Calculated properties

Task: estimate the r²SCAN result for Sc₂Co₃Ir₃B₄ (Cmmm, orthorhombic).
Answer: average distance d_avg from Co to the 4 nearest atoms 2.112 angstrom

Task: estimate the GGA-PBEsol result for Tb₂Mn₃CoSi₄ (C222, orthorhombic).
Answer: average distance d_avg from Co to the 4 nearest atoms 2.290 angstrom

Q: What does r²SCAN give for Ba₂Mn₂FeCoP₄ (C222, orthorhombic) (remark: doubtful: a missing or small moment may come from starting with too little spin, or none)?
A: The average distance d_avg from Co to the 4 nearest atoms is 2.209 angstrom.

Q: What does GGA-PBEsol give for Nb2Co3NiSi4 (C222)?
A: The average distance d_avg from Co to the 4 nearest atoms is 2.205 angstrom.

Q: What does r²SCAN give for ScCoIr₂B₂ (Cccm, orthorhombic)?
A: The average distance d_avg from Co to the 4 nearest atoms is 2.111 angstrom.